First-principles data

zinc-blende GaAs in F-43m, W on Ga's site, charge +1, spin 1, about Td symmetry by r²SCAN on HSE06 geometries → integrated spin density summed over all As sites 0.11 electrons, integrated spin density summed over all Ga sites 0.32 electrons, integrated spin density summed over all W sites 1.57 electrons